First-principles data

Calculations on Li2SmCuAs2 (P63mc) (temperature: 300) with Boltzmann equation in PET-OMat, on a structure that the potential relaxed and DFT didn't yield a coherence (tunnelling) conductivity normalised to total κ$_{L}$ at 300 K (BTE, MLIP force constants) of 2 %, a relative weight of the four-phonon channel in the scattering of phonons that carry heat, from MLIP-based Boltzmann transport at 300 K of 8 % and a phonon mean free path at 50% cumulative lattice thermal conductivity at 300 K (BTE, machine-learning potential) of 36.6 nm.